{"formula": "InGaNAs", "sg": "Cm", "xc": "MS2", "remark": "doubtful: so small a gap may close between the k-points", "calculated E_gap [eV]": 0.03}
{"formula": "PtCu3", "sg": "Pmmm", "xc": "LDA", "calculated E_gap [eV]": 0.00, "measured": "PtCu3 (disordered fcc (A1), Fm-3m): band gap 0 eV (metallic, no gap)"}
{"formula": "Pb3ZrTi2O9", "sg": "Pmm2", "case": "-2% biaxial strain in the (100) plane", "xc": "PBEsol", "calculated E_gap [eV]": 1.98}
{"formula": "Ge2BiSbTe5", "sg": "R3m", "xc": "LDA", "calculated E_gap [eV]": 0.21}
{"formula": "Na4RuIrO6", "sg": "C2", "case": "+1.5% uniaxial strain along [100], other dimensions held", "xc": "HSE06@PBE", "calculated E_gap [eV]": 0.91}
{"formula": "WMoSe2Te2", "sg": "P3m1", "xc": "PBE0", "calculated E_gap [eV]": 1.67}
{"formula": "Sc3In2N5", "sg": "I4/mmm", "case": "-1% biaxial strain in the (001) plane", "xc": "PBE0", "calculated E_gap [eV]": 2.01}
{"formula": "CdBe4Se5", "sg": "I-4m2", "xc": "r²SCAN", "calculated E_gap [eV]": 2.85}